Simulation summary

UBi6O12 [R-3, rhombohedral] / r2SCAN meta-GGA / shear modulus: 28 GPa / Young's modulus of elasticity: 73 GPa
Ga13Tb4 [P4/mmm, tetragonal] / r2SCAN meta-GGA / shear modulus: 37 GPa / Young's modulus of elasticity: 94 GPa